Crystal & Space group & Case & Method & Remark & Result \\
\hline
InAlScYN4 & P2/m & - & WC & doubtful & electron band mass 0.44 m_0 \\
Ti12SnPb3 & Imm2 & - & PET-MAD-S 1.6 (machine-learned potential) & - & polycrystalline transverse sound velocity 1.934 km s⁻¹; Debye temperature ΘD from the average sound velocity 245.4 K \\
Cu6TaTi2 & P6/mmm & - & PET-MAD-S 1.6 (machine-learned potential) & - & volume per atom 13.3 Å3/atom \\
In3Pd12Sb & P4/mmm & neutral Pd vacancy (site 5 of 5), 32-atom simulation cell & PBEsol & - & D(E) averaged from about 0.4 eV below to about 0.4 eV above EF 0.618 states/eV per atom \\
AlPd3Ni3Ta & Fmm2 & - & PBEsol & - & D(E) averaged from about 0.4 eV below to about 0.4 eV above EF 0.289 states/eV per atom; energy of mixing ΔE_mix (reference states: TaPd6Al and TaNi6Al, both in space group P4/mmm) 46.29 meV per atom \\
GeCu2O4 & Fddd & - & PBEsol+DMFT & not the ground state & highest long-lived on-site d-electron moment in the paramagnetic (PM) phase 0.851 Bohr magnetons; max. d-shell μ_inst 0.938 Bohr magnetons \\
SrAu2Zn2 & I4/mmm & - & MACE-MPA-0 (machine-learned potential) & - & isotropic shear modulus μ (Hill approximation) 15.04 GPa; isotropic Young's modulus in the Voigt–Reuss–Hill (VRH) scheme 41.53 GPa; elastic stiffness c11 70.04 GPa; elastic stiffness c12 44.00 GPa; elastic stiffness c13 54.69 GPa; elastic stiffness c33 80.86 GPa \\
Ga3Cu11 & Pm & Ga-site In (site 1 of 2), 1/6 substitution & PBEsol & - & D(E) averaged from about 0.4 eV below to about 0.4 eV above EF 0.300 states/eV per atom \\
ZnSn2Mg3O6 & Pm & neutral O vacancy (next to 4 Mg), 24-atom cell, chemical potentials of the pure elements & LDA & doubtful: it includes the strain energy of another functional's geometry & E_f 6.09 eV \\
Zn4AgAu2(0001) surface & R-3m & film thickness 20.7 Å & HSE06 & doubtful: it includes the strain energy of another functional's geometry & surface formation energy 0.84 J m-2 \\
Cu4Y3LaS4Te4 & P1 & - & r²SCAN & - & polycrystalline transverse sound velocity 2.263 km s⁻¹; Debye temperature ΘD from the average sound velocity 267.5 K \\
kyanite (Al2SiO5) & - & Al-site Zn (site 2 of 4), 1/8 substitution & SCAN & doubtful: it includes the strain energy of another functional's geometry & energy of substitution 6.60 eV \\
Al2B5N7 & C2 & N-site P (site 1 of 4), 7.14% P-doped & HLE17 & - & calculated largest spacing between adjacent energy levels near the Fermi level 3.980 eV; calculated gap between the highest occupied and lowest unoccupied levels 3.980 eV \\
CaBa5(010) surface & Amm2 & film thickness 6.4 Å & PBEsol & doubtful: the cells may differ in a second way, such as a distortion that only some of them made, so their differences needn't come from the stated change & surface formation energy 0.40 J m-2 \\
Bi4Sb2SeTe8 & P3m1 & neutral antisite Bi on the Sb sublattice (site 2 of 2), 45-atom cell, chemical potentials of the pure elements & rVV10 & - & E_f -0.28 eV \\
MoF5 & C2/c & neutral F vacancy (site 2 of 3), 36-atom cell & rVV10 & - & calculated largest spacing between adjacent energy levels near the Fermi level 2.913 eV; calculated gap between the highest occupied and lowest unoccupied levels 0.000 eV \\
NiPtFe2(100) surface & I-4m2 & film thickness 7.3 Å & r²SCAN & - & D(E) averaged from about 0.2 eV below to about 0.2 eV above EF 0.687 states/eV per atom; spin polarisation near the Fermi level -60.66 %; largest atomic spin magnetic moment 3.217 Bohr magnetons \\
Sc2SbTe & R3m & (11-20) surface, 4.0 Å film & LDA & - & work function φ 4.25 eV \\
InPd2Y2(100) surface & P4/mbm & film thickness 11.5 Å & r2SCAN+SOC & - & work function φ 3.22 eV \\
GaInNSb(100) surface & Pmn2_1 & film thickness 11.5 Å & LDA & - & E_vac − E_VBM 4.76 eV \\
CuHf2Si4(001) surface & Cmcm & film thickness 5.5 Å & HSE06 & - & calculated energy band gap 0.00 eV \\
ScY2N3 & Cmc2_1 & neutral Y vacancy, 36-atom cell, chemical potentials of the pure elements & r2SCAN+D3(BJ) & - & E_f 9.88 eV \\
SnHgPb2Te3Se & Pm & - & PET-MAD-S 1.6 (machine-learned potential) & - & ΔHf -0.37 eV atom⁻¹ \\
Au5Zn2 & C2/c & (001) surface, 7.3 Å film & r2SCAN+D3(BJ)-ATM & - & calculated energy band gap 0.00 eV \\